Computed values

O3-nickel dioxide / RPBE//rev-vdW-DF2 (remark: not checked against measurements) / ΔH$_f$ -0.55 eV/atom
zirconium tetrabromide (ZrBr$_4$) [P2/c, no. 13] / RPBE//rev-vdW-DF2 (remark: not checked against measurements; has imaginary modes) / ΔH$_f$ (from solid Zr and Br₂ gas) -1.40 eV/atom
CuO [P42/mmc] / optB88-vdW//rev-vdW-DF2 (remark: not checked against measurements; open d shells are described poorly without a U) / ΔH$_f$ -0.75 eV/atom; vs observed: CuO (C2/c): formation enthalpy = -37.1 kcal/mol (298 K)
Sc$_3$P$_2$ [Pnma, no. 62] / r2SCAN+rVV10//rev-vdW-DF2 (remark: not checked against measurements; counts from a magnetic state of an element, which rev-vdW-DF2 finds nonmagnetic) / ΔH$_f$ (from solid Sc and black phosphorus) -1.45 eV/atom